| crystal | functional | lowest zone-center optical phonon frequency (negative if imaginary) [1/cm] |
|---|---|---|
| uzonite (tetraarsenic pentasulfide) | MACE-MPA-0+D3(BJ) (machine-learned potential) | 24.16 |